Simulation summary

| crystal | space group | theory | remark | bulk modulus B [GPa] |
|---|---|---|---|---|
| CrInF6 | R-3 | GGA-PBEsol | - | 29 |
| MgTaAu6 | P4/mmm | r2SCAN meta-GGA | - | 144 |
| H4PbNCl3 | R3 | rev-vdW-DF2 | - | 27 |
| Ga6TeSe2S3 | P3m1 | PET-OMat-S+D3(BJ) (machine-learned potential) | - | 31 |
| Pb3BeSSe3 | Cm | r2SCAN meta-GGA | - | 27 |
| PbCr2O5 | P21/m | GGA-PBEsol | not the ground state | 68 |
| SnCd2STe2 | P-3m1 | PET-OMat-S (machine-learned potential) | - | 49 |
| RbCs5As2 | P3m1 | GGA-PBEsol | - | 11 |
| MoAs | P63/mmc | GGA-PBEsol | - | 201 |
| VTe2 | P-3m1 | rVV10 | doubtful: the cell is unstable against strain in DFT | 36 |
| K5AuBi2 | R-3m | r2SCAN meta-GGA | - | 16 |
| Ni5Sn2 | P4/mmm | r2SCAN meta-GGA | - | 157 |